Simulation summary

[PBE] TaNb3Mo2C3 (space group P3m1): N(E) within ~0.2 eV of E_F = 0.405 states/eV per atom
[r²SCAN] LaPd2Sb2 (space group P4/nmm), +1% biaxial strain in the (100) plane, other dimensions held: average nearest-neighbor distance = 2.820 Å, shortest bond length from Sb to its first coordination sphere = 2.629 Å, longest Sb bond length in the first coordination shell = 2.714 Å
[PBE] HfNiGe2 (space group Pmn21): N(E) within ~0.2 eV of E_F = 0.383 states/eV per atom
[r²SCAN] Ge4Sn (space group I-4m2): mean atomic volume = 25 Å³ per atom